Task: estimate the HSE06 ΔSCF on r²SCAN+rVV10 geometries result for an O atom (in C9H17HfN2O3; bonded to C and O) of the adsorbed product of the step O-Hf(C5H5)(NMe2)2* + O3 → O-Hf(NMe2)2(C5H5O3)* (earlier: HfCp(NMe2)3 binds at O-H and loses NMe2 as HNMe2) on α-cristobalite SiO2 (101) with silanol number αOH = 4.9 nm⁻² (single silanols) (surface coverage 0.61 nm⁻²) (remark: its lab check passed, but had no case like this; the product may have lower forms; less sure, as electrons probably drifted into a level that the hole pulls down).
Answer: O 1s XPS binding energy referred to the vacuum level of the surface before adsorption and calibrated to a single measured peak 539.07 eV and O 1s CLS relative to the substrate component 1.12 eV